Calculated properties

At the optB88-vdW level, BaMg3Te4 (P63/mmc) shows a calculated bandgap of 0.47 eV. According to r2SCAN meta-GGA, In4As3Sb (R3m) has a formation enthalpy of -0.33 eV atom⁻¹. At the HSE06 hybrid DFT level, GaAg3Ba2 (#25) shows a formation enthalpy of -0.29 eV atom⁻¹. At the AM05 level, SnLaAg (#139) (remark: doubtful: it includes the strain energy of another functional's geometry) shows a formation enthalpy of -0.51 eV atom⁻¹. At the r2SCAN meta-GGA level, Ga4AsBi3 (R3m) shows a lowest optical phonon frequency at Γ (imaginary shown as negative) of 28.64 cm-1. At the DFT (PBEsol) level, Cu8PtNi (#83) shows a DOS near EF (about ±0.4 eV) of 0.469 states/eV per atom, a GH of 61.35 GPa, an isotropic Young's modulus in the Voigt–Reuss–Hill (VRH) scheme of 165.8 GPa, a highest Γ-point phonon frequency of the simulation cell of 255.4 cm-1, an E_mix (ref. PtCu4 and NiCu4, both I4/m) of 4.066 meV/atom and a VRH Poisson's ratio of 0.351. According to r2SCAN meta-GGA, CdPb4S3Se2 (#107) has a formation enthalpy of -0.67 eV atom⁻¹. At the r²SCAN+D4 level, ordered Cs0.5Rb0.5InO2 (#82) shows a direction-averaged optical dielectric constant of 3.456, a direction-averaged n(0) of 1.859 and an optical anisotropy Δn (ne − no) of -0.041. At the r2SCAN meta-GGA level, ordered Na0.5Li0.5SnBr3 (#146) (on the lattice of NaLiSn2Cl6) shows a calculated bandgap of 2.88 eV. According to DFT-LDA, CsH2I (#59) (+1.6% biaxial strain in the (001) plane) has an atomic volume of 28.0 Å³ per atom. According to r2SCAN meta-GGA, Ca8SnGeP2 (I4/mmm) has a DOS near EF (about ±0.4 eV) of 0.361 states/eV per atom. At the HSE06 hybrid DFT level, ordered Zn0.5Mg0.5Se0.25Te0.75 (#160) (-2% uniaxial strain along [11-20]) shows a mean ε_trans of 0.584 %. According to r2SCAN meta-GGA, RhIrRuW (#22) has a DOS near EF (about ±0.4 eV) of 0.736 states/eV per atom and a highest Γ-point phonon frequency of the simulation cell of 229.3 cm-1. At the HSE06 hybrid DFT level, Zn4Hg2S5Se (#160) shows a calculated bandgap of 1.54 eV. At the DFT (PBEsol) level, Sn2BaF6 (#71) (remark: without LO-TO splitting) shows an ω_max(Γ) of 310 cm-1. According to r²SCAN+D3(BJ), BiSrBS4 (#12) has a calculated bandgap of 2.12 eV. According to SevenNet-l3i5 (machine-learned potential), CoNiGe2Si2 (#160) has a bulk modulus K of 137 GPa. At the r2SCAN meta-GGA level, Ag3NbS2TeSe (Cm) (-1% biaxial strain in the (001) plane) shows a unit-cell parameter a of 8.329 angstrom, a b of 8.947 angstrom, a lattice parameter c of 6.194 angstrom, a ρ of 4.951 g/cc, an average nearest-neighbor distance of 2.469 angstrom and a shortest Te–neighbor distance in the first coordination shell of 2.735 angstrom. At the r²SCAN+D3(BJ) level, Cu2VTeS3 (Cm) shows an atomic volume of 21.8 Å³ per atom. At the DFT (PBEsol) level, LiGaCl4 (lithium tetrachlorogallate) (#82) shows a calculated bandgap of 4.73 eV. At the DD-r²SCANH level, SrHOBr (#186) shows a calculated Eg^dir of 7.506 eV. Measurements on unstrained NiPSe3 (C2/m) find an optical gap of 1.2 eV. According to HSE12s, NiPSe3 (C2/m) (+3.6% biaxial strain in the (001) plane, other dimensions held) (remark: not the ground state) has a calculated bandgap of 2.11 eV. According to DFT (PBEsol), Ru2V (#71) (+1.6% biaxial strain in the (100) plane, other dimensions held) has a DOS near EF (about ±0.2 eV) of 1.421 states/eV per atom, an average electron speed at the Fermi level of 3.185 10⁵ m/s, an energy difference ΔE with respect to the unstrained lattice of 13.60 meV/atom and an average in-plane normal stress (+ tensile, − compressive) of 9.891 GPa. According to HSE06 hybrid DFT, CaCu4In (F-43m) (remark: without LO-TO splitting) has an ω_max(Γ) of 234 cm-1.